Calculated properties

| Formula | Space group | Functional | Average interband contribution to Im(ε) in the 800–2500 nm range |
|---|---|---|---|
| Ti₆WGa₅ | C2/m | r2SCAN | 37 |